Computed values

Cs2AuAs in Cmcm, -0.75% biaxial strain in the (001) plane by HSE06 -> computed smallest direct gap 1.615 eV
C1 N1 Nb2 Ru2 in Pm by PBEsol -> lowest optical phonon at the zone centre (negative if imaginary) 114.3 cm⁻¹, electron-phonon coupling constant λ 0.709, electrons' mean free path at 300 K 2.042 nm